Simulation summary

MgHgSi (F-43m) was studied in DFT-r2SCAN, where its magnetic moment equals 0.00 μ_B/atom. Within DFT-r2SCAN, LiBa2Sr2CeCd4As7 (R3m, no. 160) is found to have a magnetic moment of 0.00 μ_B/atom. Within DFT-PBEsol, Nb6InSb (Pm-3, no. 200) is found to have a magnetic moment of 0.00 μ_B/atom. Within r2SCAN+rVV10, CsLiMg3Bi2Se (Aem2, no. 39) is found to have a magnetic moment of 0.00 μ_B/atom. HfMo2O8 (R-3m) was studied in r2SCAN+rVV10, where its magnetic moment equals 0.00 μ_B/atom. Ta2VO6 (P42/mnm) was studied in r2SCAN+U, where its magnetic moment equals 0.00 μ_B/atom. LuVRh2SbAs (P-4m2, no. 115) was studied in DFT-r2SCAN, where its magnetic moment equals 0.00 μ_B/atom. RaPtH3 (C2/c, no. 15) was studied in r2SCAN+rVV10, where its magnetic moment equals 0.00 μ_B/atom. Within DFT-r2SCAN, alpha-Si3N4 is found to have a magnetic moment of 0.00 μ_B/atom. BaCa4Se5 (R-3m, no. 166) was studied in DFT-r2SCAN, where its magnetic moment equals 0.00 μ_B/atom. MgZnGe2P4 (I-4, no. 82) was studied in r2SCAN+rVV10, where its magnetic moment equals 0.00 μ_B/atom. Within DFT-r2SCAN, Cu3SeS2 (R-3m, no. 166) is found to have a magnetic moment of 0.00 μ_B/atom.